Computed values

At the DFT (r2SCAN) level, P substituting for Ni at the coincidence interface of Pnma NiSi(010) with Ta-terminated WC-type TaN(0001) (one solute atom per 1.42 nm², matched at 5:19 surface cells, rotated by 7.4°, TaN strained by 3.5% and -3%) (remark: not checked against measurements; an idealized interface, with no sites tried inside the TaN) shows a ΔE_seg for the lowest-energy segregation site, bulk NiSi substitutional reference (negative = attractive) of -2.65 eV.